Simulation summary

ScNi4Ga (space group Cmmm) by DFT-r2SCAN → bare conduction-electron plasma energy Ep 4.04 eV, minimum principal-axis bare plasma energy ħω_p,min 3.87 eV, lowest plasmon excitation energy 13.81 eV, Q_LSP (−ε′/ε″) at 633 nm 0.36, solar absorptance of an opaque sample 35 %, visible light transmittance of a 10 nm film 25 %
Sr₂Rh₄AgSb₃ (space group P4̄m2, tetragonal) by DFT-r2SCAN → bare conduction-electron plasma energy Ep 3.35 eV, minimum principal-axis bare plasma energy ħω_p,min 3.01 eV, lowest plasmon excitation energy 13.24 eV, Q_LSP (−ε′/ε″) at 633 nm 0.09, solar absorptance of an opaque sample 44 %, visible light transmittance of a 10 nm film 34 %
BaCuF₆ (space group R3̄m, rhombohedral) by DFT-r2SCAN → bare conduction-electron plasma energy Ep 1.03 eV, minimum principal-axis bare plasma energy ħω_p,min 0.27 eV, lowest plasmon excitation energy 0.90 eV, spectral width of the transmission window above the plasmon 0.43 eV, solar absorptance of an opaque sample 81 %, visible light transmittance of a 10 nm film 77 %
YPdGa₃ (space group Pnma, orthorhombic) by DFT-r2SCAN → bare conduction-electron plasma energy Ep 3.87 eV, minimum principal-axis bare plasma energy ħω_p,min 2.68 eV, lowest plasmon excitation energy 14.32 eV, solar absorptance of an opaque sample 41 %, visible light transmittance of a 10 nm film 22 %, hyperbolic window width 0.00 eV
MgRhIr2B (space group P4/mmm) by DFT-r2SCAN → bare conduction-electron plasma energy Ep 4.66 eV, minimum principal-axis bare plasma energy ħω_p,min 4.61 eV, lowest plasmon excitation energy 16.16 eV, solar absorptance of an opaque sample 45 %, visible light transmittance of a 10 nm film 18 %, hyperbolic window width 0.00 eV
MnNiRuGe (space group F4̄3m, cubic) by DFT-r2SCAN → bare conduction-electron plasma energy Ep 4.65 eV, lowest plasmon excitation energy 19.37 eV, solar absorptance of an opaque sample 49 %, visible light transmittance of a 10 nm film 22 %, ⟨ε2^inter⟩ (800–2500 nm) 15
K2TlSeS (space group P21/m) by r2SCAN+rVV10 → bare conduction-electron plasma energy Ep 2.89 eV, minimum principal-axis bare plasma energy ħω_p,min 0.12 eV, lowest plasmon excitation energy 2.15 eV, interband threshold energy Eib 2.59 eV, spectral width of the transmission window above the plasmon 0.44 eV, solar absorptance of an opaque sample 68 %
Sr3In9Al2 (space group Immm) by DFT-r2SCAN → bare conduction-electron plasma energy Ep 4.73 eV, minimum principal-axis bare plasma energy ħω_p,min 4.43 eV, lowest plasmon excitation energy 11.21 eV, Q_LSP (−ε′/ε″) at 633 nm 0.27, solar absorptance of an opaque sample 30 %, visible light transmittance of a 10 nm film 16 %
Sc₅Ir₂Au₂ (space group Cmce, orthorhombic) by DFT-r2SCAN → bare conduction-electron plasma energy Ep 2.77 eV, minimum principal-axis bare plasma energy ħω_p,min 1.99 eV, lowest plasmon excitation energy 11.35 eV, Q_LSP (−ε′/ε″) at 633 nm 0.20, solar absorptance of an opaque sample 42 %, visible light transmittance of a 10 nm film 28 %
BaMg2RhZn (space group P4/mmm) by DFT-r2SCAN → bare conduction-electron plasma energy Ep 4.18 eV, lowest plasmon excitation energy 9.87 eV, solar absorptance of an opaque sample 55 %, visible light transmittance of a 10 nm film 36 %, hyperbolic window width 0.00 eV, ⟨ε2^inter⟩ (800–2500 nm) 5.5
Bi5S7 (space group C2/m) by r2SCAN+rVV10 → bare conduction-electron plasma energy Ep 2.58 eV, minimum principal-axis bare plasma energy ħω_p,min 1.21 eV, lowest plasmon excitation energy 1.32 eV, spectral width of the transmission window above the plasmon 0.00 eV, solar absorptance of an opaque sample 60 %, visible light transmittance of a 10 nm film 32 %
Sc3AsTe2 (space group C2/m) by DFT-r2SCAN → bare conduction-electron plasma energy Ep 3.13 eV, minimum principal-axis bare plasma energy ħω_p,min 2.51 eV, lowest plasmon excitation energy 17.19 eV, solar absorptance of an opaque sample 61 %, visible light transmittance of a 10 nm film 54 %, hyperbolic window width 0.23 eV
La₂Pt₃Ge (space group Pmm2, orthorhombic) by DFT-r2SCAN → bare conduction-electron plasma energy Ep 3.39 eV, minimum principal-axis bare plasma energy ħω_p,min 3.11 eV, lowest plasmon excitation energy 11.70 eV, Q_LSP (−ε′/ε″) at 633 nm 0.06, solar absorptance of an opaque sample 45 %, visible light transmittance of a 10 nm film 33 %
ordered Zr₀.₅Ti₀.₅N (space group P4/mmm, tetragonal) by DFT-r2SCAN → bare conduction-electron plasma energy Ep 7.73 eV, lowest plasmon excitation energy 2.77 eV, spectral width of the transmission window above the plasmon 0.00 eV, Q_LSP (−ε′/ε″) at 633 nm 4.7, solar absorptance of an opaque sample 22 %, visible light transmittance of a 10 nm film 73 %
dizirconium silicide (space group I4/mmm, tetragonal) by DFT-r2SCAN → bare conduction-electron plasma energy Ep 4.29 eV, minimum principal-axis bare plasma energy ħω_p,min 3.62 eV, lowest plasmon excitation energy 16.75 eV, Q_LSP (−ε′/ε″) at 633 nm 0.00, solar absorptance of an opaque sample 42 %, visible light transmittance of a 10 nm film 22 %
Y₂RuRh (space group P4/mmm, tetragonal) by DFT-r2SCAN → bare conduction-electron plasma energy Ep 5.56 eV, lowest plasmon excitation energy 11.47 eV, Q_LSP (−ε′/ε″) at 633 nm 0.22, solar absorptance of an opaque sample 41 %, visible light transmittance of a 10 nm film 38 %, hyperbolic window width 0.00 eV
Ca₄PtN (space group C2/c, monoclinic) by DFT-r2SCAN → bare conduction-electron plasma energy Ep 2.34 eV, minimum principal-axis bare plasma energy ħω_p,min 1.37 eV, lowest plasmon excitation energy 10.27 eV, Q_LSP (−ε′/ε″) at 633 nm 0.23, solar absorptance of an opaque sample 56 %, visible light transmittance of a 10 nm film 61 %
La₃RhGa₃Si₂ (space group P6̄2m, hexagonal) by DFT-r2SCAN → bare conduction-electron plasma energy Ep 2.61 eV, minimum principal-axis bare plasma energy ħω_p,min 2.27 eV, lowest plasmon excitation energy 13.81 eV, solar absorptance of an opaque sample 46 %, visible light transmittance of a 10 nm film 17 %, hyperbolic window width 0.00 eV
Y₃Al₃Si₂ (space group Cmcm, orthorhombic) by DFT-r2SCAN → bare conduction-electron plasma energy Ep 2.97 eV, lowest plasmon excitation energy 14.62 eV, solar absorptance of an opaque sample 47 %, visible light transmittance of a 10 nm film 23 %, hyperbolic window width 0.00 eV, ⟨ε2^inter⟩ (800–2500 nm) 28
Ca3Cu2Al9 (space group Immm) by DFT-r2SCAN → bare conduction-electron plasma energy Ep 4.40 eV, minimum principal-axis bare plasma energy ħω_p,min 3.66 eV, lowest plasmon excitation energy 13.85 eV, Q_LSP (−ε′/ε″) at 633 nm 0.16, solar absorptance of an opaque sample 37 %, visible light transmittance of a 10 nm film 19 %
BaAgAlSn₂ (space group I4̄m2, tetragonal) by DFT-r2SCAN → bare conduction-electron plasma energy Ep 2.90 eV, minimum principal-axis bare plasma energy ħω_p,min 2.40 eV, lowest plasmon excitation energy 11.64 eV, solar absorptance of an opaque sample 44 %, visible light transmittance of a 10 nm film 19 %, hyperbolic window width 0.00 eV
Y₂RhPt₃Ga₄ (space group P4̄m2, tetragonal) by DFT-r2SCAN → bare conduction-electron plasma energy Ep 4.48 eV, minimum principal-axis bare plasma energy ħω_p,min 3.76 eV, lowest plasmon excitation energy 14.36 eV, Q_LSP (−ε′/ε″) at 633 nm 0.20, solar absorptance of an opaque sample 39 %, visible light transmittance of a 10 nm film 31 %
HfAgAuZn (space group F4̄3m, cubic) by DFT-r2SCAN → bare conduction-electron plasma energy Ep 4.54 eV, lowest plasmon excitation energy 12.80 eV, Q_LSP (−ε′/ε″) at 633 nm 0.35, solar absorptance of an opaque sample 44 %, visible light transmittance of a 10 nm film 38 %, ⟨ε2^inter⟩ (800–2500 nm) 32
Y₂Cu₃Zn₂ (space group C2/m, monoclinic) by DFT-r2SCAN → bare conduction-electron plasma energy Ep 4.25 eV, minimum principal-axis bare plasma energy ħω_p,min 3.24 eV, lowest plasmon excitation energy 13.13 eV, Q_LSP (−ε′/ε″) at 633 nm 0.55, solar absorptance of an opaque sample 34 %, visible light transmittance of a 10 nm film 33 %